Computed values

| Formula | Method | Remark | Log10 of the backward rate constant in s⁻¹ (300 °C, per site at unit coverages) |
|---|---|---|---|
| the reaction W((CH3)3CN)* → W(CH3C(CH2)(CH3)N)* + H* on W(110) | harmonic transition-state theory on rev-vdW-DF2 | this method missed its lab check on barriers; the barrier may be far too high, as the path may not begin at the reactant's lowest pose | 0.0 |